Computed values

According to DFT-LDA, Cd₂SSe (P4/nmm, No. 129) has a density of states within about 0.2 eV of the Fermi level of 0.222 states/eV per atom. At the DFT-LDA level, a TaW₃Si₈(010) slab (Cmmm, No. 65) (film thickness 11.8 Å) shows a density of states within about 0.2 eV of the Fermi level of 0.432 states/eV per atom. According to DFT (PBEsol), a rhombohedral elemental bismuth(112̄0) slab (R3̄m, No. 166) (film thickness 13.8 Å) has a density of states within about 0.2 eV of the Fermi level of 0.298 states/eV per atom. At the PBE+rVV10L level, a (11-20) film of yttrium diboride (thickness ≈ 12 Å, Lu substituted for the outermost Y) shows a density of states within about 0.2 eV of the Fermi level of 0.362 states/eV per atom. According to DFT (PBEsol), a Ti₇C₂N₅(001) slab (C2/m, No. 12) (film thickness 13.2 Å) has a density of states within about 0.2 eV of the Fermi level of 0.338 states/eV per atom. According to WC, a TaNbC₂(112̄0) slab (R3̄m, No. 166) (film thickness 7.9 Å) has a density of states within about 0.2 eV of the Fermi level of 0.477 states/eV per atom. According to DFT (PBE), a CaCu₂Si₂(100) slab (I4/mmm, No. 139) (film thickness 8.1 Å) has a density of states within about 0.2 eV of the Fermi level of 0.414 states/eV per atom. According to r2SCAN meta-GGA, the (0001) surface of Cu3Sn (P63/mmc) (6.4 Å film) (remark: doubtful) has a density of states within about 0.2 eV of the Fermi level of 0.378 states/eV per atom. According to r2SCAN meta-GGA, the (010) surface of TiPdSi2 (Pmn21) (5.7 Å film) (remark: doubtful) has a density of states within about 0.2 eV of the Fermi level of 0.512 states/eV per atom. At the r2SCAN meta-GGA level, a tungsten diphosphide(010) slab (Cmc2₁, No. 36) (film thickness 22.3 Å) shows a density of states within about 0.2 eV of the Fermi level of 0.249 states/eV per atom. At the r²SCAN+rVV10 level, lanthanum diiodide (I4/mmm, No. 139) shows a density of states within about 0.2 eV of the Fermi level of 0.365 states/eV per atom and a mean Fermi velocity of 4.727 10⁵ m/s. According to RPBE, a wolfram(111) slab (film thickness 7.4 Å) has a density of states within about 0.2 eV of the Fermi level of 0.904 states/eV per atom. According to DFT (PBE), a (10-10) film of cobalt metal (thickness ≈ 11 Å, Rh substituted for the outermost Co) has a density of states within about 0.2 eV of the Fermi level of 1.030 states/eV per atom, a spin polarisation near the Fermi level of -46.56 % and a largest spin moment on one atom of 1.762 μB. At the DFT (PBEsol) level, an AgAl₆(100) slab (C2/m, No. 12) (film thickness 13.0 Å) shows a density of states within about 0.2 eV of the Fermi level of 0.432 states/eV per atom. According to DFT (PBE), a Hf₃Sb(0001) slab (P6₃/mmc, No. 194) (film thickness 5.2 Å) has a density of states within about 0.2 eV of the Fermi level of 1.121 states/eV per atom. At the r2SCAN meta-GGA level, a (111) film of PtNi₃ (thickness ≈ 8 Å, Mn substituted for the outermost Pt) shows a density of states within about 0.2 eV of the Fermi level of 0.863 states/eV per atom, a spin polarisation near the Fermi level of -66.87 % and a largest spin moment on one atom of 3.937 μB. According to WC, a (001) film of CuAuSn (about 13 Å thick, with Si for the outermost Sn) (remark: doubtful) has a density of states within about 0.2 eV of the Fermi level of 0.323 states/eV per atom. At the PW91 level, the (110) surface of TaC (F-43m) (10.1 Å film) shows a density of states within about 0.2 eV of the Fermi level of 0.412 states/eV per atom. At the DFT (PBEsol) level, a TaCu(112̄0) slab (R3̄m, No. 166) (film thickness 9.7 Å) (remark: doubtful) shows a density of states within about 0.2 eV of the Fermi level of 0.754 states/eV per atom. According to DFT-LDA, a sheet of MoSeTe (P21/m) (2 layers) has a density of states within about 0.2 eV of the Fermi level of 0.310 states/eV per atom. According to DFT (PBE), a copper(001) slab (film thickness 10.9 Å) has a density of states within about 0.2 eV of the Fermi level of 0.333 states/eV per atom. At the DFT-LDA level, a Fe₂CoNi(110) slab (P4/mmm, No. 123) (film thickness 4.1 Å) shows a density of states within about 0.2 eV of the Fermi level of 0.876 states/eV per atom, a spin polarisation near the Fermi level of -64.16 % and a largest spin moment on one atom of 2.898 μB. At the MS2 level, the (11-20) surface of GeSi4C (P3m1) (5.4 Å film) shows a density of states within about 0.2 eV of the Fermi level of 0.201 states/eV per atom. According to RPBE, a TiMoN₂(112̄0) slab (P6̄m2, No. 187) (film thickness 3.5 Å) has a density of states within about 0.2 eV of the Fermi level of 0.649 states/eV per atom.